r²SCAN run on PtCoGe₂ (space group Pmn2₁) finished: volume = 14.8 Å³ per atom
r2SCAN+rVV10 run on Tb₂RbAsTe₂ (space group P-3m1) (remark: 4f moments left out) finished: net magnetic moment = 0.00 μB per atom
r2SCAN+D4 run on AlSiTe (space group R-3m) finished: formation energy = -0.30 eV per atom
r²SCAN run on PaCo2Si2 (space group I4/mmm) finished: volume = 14.7 Å³ per atom
r²SCAN run on Lu₂Pb₂O₇ (space group Fd-3m), (331) surface plane (remark: may be polar) finished: surface energy = 1.02 J/m²
r²SCAN run on Re₃MoC₂ (space group P-6m2), rich: C finished: surface energy of the lowest termination of the easiest face at the C-rich limit = 3.30 J/m², work function of the lowest termination of the easiest face at the C-rich limit = 4.68 eV
r2SCAN+rVV10 run on CdBi₈Sr₃O₂₄ (space group P-31m) finished: formation energy = -1.42 eV per atom
r²SCAN run on NbTa₉CoCa₈Tl₃RbSbO₃₉ (space group P1) (remark: the magnetic order is undecided) finished: net magnetic moment = 0.06 μB per atom